Q: What does PBEsol give for tantalum vanadium selenide (Ta3VSe8) in #156 (remark: doubtful: it includes the strain energy of another functional's geometry)?
A: The formation energy is -0.8 eV per atom.

Q: What does PW91 give for AgCu3As4S4 in Pm (remark: doubtful: it includes the strain energy of another functional's geometry)?
A: The formation energy is -0.1 eV per atom.

Task: estimate the PBE result for potassium sodium gallium phosphide (K2NaGaP2) in #72 (under uniaxial strain of +3% in the [010] direction, other dimensions fixed) (remark: doubtful).
Answer: hole mass (harmonic mean over directions) 0.484 m_e

Task: estimate the rev-vdW-DF2 result for Mn3Te4 in R-3m (on the lattice of Pt3Te4).
Answer: density of states within about 0.2 eV of the Fermi level 0.832 states/eV per atom, spin polarisation near the Fermi level 25.84 % and largest spin moment on one atom 3.345 μB

Q: What does rSCAN give for thallium copper oxide (TlCuO) in #63?
A: The theoretical smallest direct gap is 0.498 eV.

Task: estimate the r²SCAN result for HfPtSi in F-43m.
Answer: hole mass (harmonic mean over directions) 0.402 m_e, shear modulus (Hill average) 72.90 GPa, Young's modulus (Hill average) 191.9 GPa, elastic constant C11 246.9 GPa and elastic constant C12 137.6 GPa

Task: estimate the PET-OMat-S (machine-learned potential) result for RuCoPtSi6 in I4mm.
Answer: lowest optical phonon at the zone centre (negative if imaginary) 86.98 cm⁻¹

Task: estimate the r²SCAN result for the Mg-Pb compound MgPb3 in #221.
Answer: volume 29 Å³ per atom